First-principles data

- amorphous InGaZnO4 of low density (5.24 g/cm³): HSE06 (remark: a learned potential made the glass) In share of the HOMO 2 %, Ga share of the HOMO 1 %, Zn share of the HOMO 13 %, O share of the HOMO 84 %